First-principles data

A Ga atom (neighbours O at 1.80, 1.85, 1.88 and 1.93 Å; nearest metal Ga at 2.76 Å; 2.39 Å from the defect) at an O vacancy (charge +2; the missing O was bonded to 2 Ga and 1 Zn; nearest metals Ga at 2.0 Å, Ga at 2.4 Å, Zn at 2.9 Å, Ga at 3.0 Å and Zn at 3.7 Å) in gallium zinc oxide (amorphous, 2 Ga per 1 Zn) was studied in LAK on r2SCAN geometries (remark: such values missed their lab check; a learned potential made the glass; includes a lasting rearrangement of the glass), where its ⁷¹Ga quadrupolar coupling constant C_Q equals -17.1 MHz and its EFG asymmetry parameter η equals 0.85.
Within LAK on r2SCAN geometries, a Ga atom (bonded to 4 O; 2.87 Å from the defect) at an O vacancy (charge +2; the missing O was bonded to 3 Ga; nearest metals Ga at 2.1 Å, Ga at 2.6 Å, Ga at 2.7 Å, Ga at 2.9 Å and Ga at 3.8 Å) in gallium zinc oxide (amorphous, 5 Ga per 1 Zn) (remark: such values missed their lab check; a learned potential made the glass; includes a lasting rearrangement of the glass) is found to have a ⁷¹Ga quadrupolar coupling constant C_Q of -17.0 MHz.